Computed values

Crystal; System; Functional; Remark; Result
an O vacancy near the interface of amorphous HfO2 on amorphous InGaZnO4; 0.8 Å into the amorphous HfO2 from interface 1, at a site bonded to 1 Ga + 2 Hf + 1 Zn; HSE06; one site in one model; "total spin magnetization in charge state +2 0.00 μB; closest Ga···Zn approach across the vacancy at charge state +2 3.36 Å"
vacancy-compensated Mg-doped Pca2₁ ZrO2, Mg on 3.12% of cation sites and vacancies on 1.56% of O sites; (001)-oriented film at -3% biaxial strain, single Zr31MgO63 special quasirandom structure, lowest unconstrained polarization-switching path found for 32 formula units; LDA; "not checked against measurements; the path passes a structure below both polar states"; polarization switching barrier 25.4 meV per formula unit
(100) HfF4; reaction Hf(NH3)2* + 4 F* → Hf vacancy + HfF4(NH3)2(g) at a top Hf atom (originally bonded to 6 F), 1.52 nm² surface cell; ωB97M-V//r2SCAN+rVV10; not checked against measurements; energy change on desorption of the etch product 4.55 eV
HfO2 with the monoclinic P21/c structure and dual cation substitution by In (12.5%) and Nb (12.5%); zero external stress, random alloy modelled by one Hf24In4Nb4O64 SQS; r2SCAN; not checked against measurements; "short lattice constant of the pseudocubic cell 5.110 Å; intermediate pseudo-cubic cell parameter 5.172 Å; length of the longest pseudocubic cell edge 5.302 Å"
amorphous In-Ga oxide (In:Ga = 1:2); "O atom (bonded to 3 Ga; 3.86 Å from the defect) (the higher in coupling of 2 such) at interstitial H (charge -1; as H on metal; nearest metals Ga at 1.5 Å, In at 3.0 Å, In at 3.0 Å, Ga at 3.1 Å and Ga at 3.2 Å)"; LAK on r2SCAN geometries; "such values missed their lab check; a learned potential made the glass; usually not the lowest form at this charge"; ¹⁷O quadrupole coupling constant (C_Q) 3.88 MHz
atomic F adsorbed on amorphous SiO2 with 2.1 OSiMe3 and 2.1 OH per nm²; coverage 0.69 per nm², reacted: on 1 Si, CH3 came loose from the slab, and in the surface 1 Si-C bond opened; HSE06-D3//r2SCAN+rVV10; "not checked against measurements; one small patch, and a learned potential made the glass; the surface is metastable, as it has a lower form; other products may be lower"; adsorption energy of the reacted state relative to the gas-phase molecule (negative if exothermic) -3.00 eV
amorphous In-Ga-Zn-O (In:Ga:Zn = 3:1:2); "In atom (bonded to 5 O; to 6 O without the defect; 3.77 Å from the defect) at interstitial H (charge +1; as a hydroxyl; nearest metals Zn at 2.4 Å, In at 2.5 Å, Ga at 2.6 Å, Ga at 2.9 Å and In at 2.9 Å)"; HSE06 on r2SCAN geometries; "such values missed their lab check, which had only other elements; a learned potential made the glass; includes a lasting rearrangement of the glass"; ¹¹⁵In NMR quadrupolar coupling parameter C_Q -231 MHz
clean Si(100)-p(2×2) with buckled dimers; "N atom (in C2H6N; bonded to 2 C, and to Si of the surface) of reacted SiH(NMe2)3 (split into C4H13N2Si (on Si) and C2H6N (on Si)), 0.85 nm⁻² coverage"; HSE06 ΔSCF on r2SCAN+rVV10 geometries; "its lab check passed, but had no case like this; other products may be lower"; N 1s core-electron binding energy (CEBE) from the adsorbate-free substrate's vacuum level on a scale anchored to one measured line 403.34 eV
GaN (0001) (otherwise H-covered, in-plane strain: +3.0%); reaction CH3* + H* → CH4(g) (recombinative desorption) at two neighbouring top atoms (Ga-CH3 and Ga-H), θ_H = 0.75 ML, cell area 1.11 nm²; RPBE//r2SCAN+rVV10; not checked against measurements; "ΔE to the non-interacting products (reaction energy) 1.31 eV; E_rxn, adsorbed final state, no desorption 1.48 eV; desorption energy E_des (gaseous product) -0.17 eV"
gaseous methanethiol (MeSH); C atom (bonded to 3 H and S), molecule in vacuo; RPBE ΔSCF on r2SCAN+rVV10 geometries; -; "C 1s core-electron binding energy (CEBE) relative to vacuum after calibration to a single measured line 291.54 eV; C 1s BE shift from C with 4 bonded H neighbors in CH4 vapor 0.70 eV"
bare NiO(100); etch step HBr(g) → Br (on 1 Ni) + H (on 1 O) (HBr splitting its H-Br bond, starting over Ni and O), 1.38 nm² cell; HSE06-D3(BJ)//r2SCAN+rVV10; "not checked against measurements; no Hubbard U"; reaction energy referenced to the separated reactants -1.53 eV
the gas-phase reaction ScBr3 + H2O → ScBr2(OH) + HBr; -; ωB97M-V//PBE0-D3(BJ); "not checked against measurements; the saddle lies below the separated products; the reactants first form a complex; the barrier from the reactants' complex may be much higher"; "single-step enthalpy barrier at 298 K from separated reactants -26.6 kJ mol⁻¹; activation Gibbs energy ΔG‡ at 298 K and 1 bar for a single step, with separated reactants as the zero of energy 10 kJ mol⁻¹; activation Gibbs energy ΔG‡ at 500 K and 1 bar for a single step, with separated reactants as the zero of energy 35 kJ mol⁻¹; activation Gibbs energy ΔG‡ at 700 K and 1 bar for a single step, with separated reactants as the zero of energy 60 kJ mol⁻¹"